Computed values

Q: What does DFT-r2SCAN give for Ca5Ge5H2Br14 (P3m1, #156)?
A: The smallest vertical gap to the next band up among states near the conduction band edge is 0.05 eV, the smallest energy separation to the next band among states near the valence band maximum is 0.00 eV, the energy separation between the CBM and the opposite-spin conduction band edge is 0.00 eV, the splitting between the spin-up and spin-down valence band maxima is 0.00 eV and the average in-plane electron effective mass (r2SCAN) is 0.05 m0.

Q: What does DFT-r2SCAN give for Li11BiO7 (C2/c, #15)?
A: The smallest vertical gap to the next band up among states near the conduction band edge is 0.13 eV, the smallest energy separation to the next band among states near the valence band maximum is 0.00 eV, the energy separation between the CBM and the opposite-spin conduction band edge is 0.00 eV and the splitting between the spin-up and spin-down valence band maxima is 0.00 eV.